Computed values

## Ga₈PAs₇ (R3), Ge(Ga) center (site 2 of 4), 1 in every 16 substituted
r²SCAN results
remark: doubtful
total spin moment per cell: 0.924 μ_B

## ScHfAu₄(010) surface (C2/m), thickness t = 7.0 Å
HSE12s results
remark: doubtful: it includes the strain energy of another functional's geometry
surface energy: 1.90 J/m2

## Cd₃ZnS₃Te (R3m)
GGA-PBEsol results
cell volume per atom: 25.4 Å^3/atom

## Fe2PdMnCo5 (Cm)
GGA-PBEsol results
remark: doubtful
calculated density: 9.496 g cm⁻³
average nearest-neighbour interatomic distance: 2.437 angstrom
lattice parameter along the a axis: 7.880 angstrom
cell parameter along the b axis: 3.532 angstrom
cell parameter along the c axis: 7.512 angstrom
lattice angle β of the conventional cell: 108.3 degrees

## vanadium diboride, film, in (101̄1) orientation,, thickness ≈ 8 Å, Ta substituted for the outermost V
GGA-PBEsol results
average nearest-neighbour interatomic distance: 1.877 angstrom
distance between the outermost atomic planes: 6.670 angstrom
distance from a substituted site to the nearest host atom in the film: 2.252 angstrom

## Ca₄AuGa₃ (Pmm2)
OFR2 results
mean density of states in a window of roughly ±0.4 eV centred on EF: 0.647 states/eV per atom

## CoNiB(010) surface (Fdd2), thickness t = 4.6 Å
HSEsol results
total magnetic moment per atom: 0.54 μB/atom

## Mn3Pt (Pm-3m), (111) surface, 4.1 Å film
mBEEF results
mean density of states in a window of roughly ±0.2 eV centred on EF: 1.263 states/eV per atom
spin polarization near EF: 31.53 %
largest on-site spin moment: 2.647 μ_B

## U₂RhC₂ (I4/mmm)
CHGNet 0.3.0 (machine-learned potential) results
cell volume per atom: 15.0 Å^3/atom

## CaPdSeO6 (P312)
GGA-PBEsol results
effective mass of electrons: 2.78 m_0

## CaInN (P4/nmm), neutral Ca vacancy, 24-atom cell
r²SCAN results
mean density of states in a window of roughly ±0.4 eV centred on EF: 0.248 states/eV per atom

## Ta₂WMo (Fm3̄m), Mn(Mo) center, 1 in every 8 substituted
MS1 results
remark: doubtful: it includes the strain energy of another functional's geometry
energy of substitution: 0.17 eV